- amorphous InGaZnO4, In atom (bonded to 6 O at 2.09 to 2.29 Å), quenched, defect-free, sample ID 2: r²SCAN (remark: such values missed their lab check, which had only other elements; a learned potential made the glass) C_Q (e²qQ/h) of ¹¹⁵In 185 MHz, quadrupolar asymmetry 0.18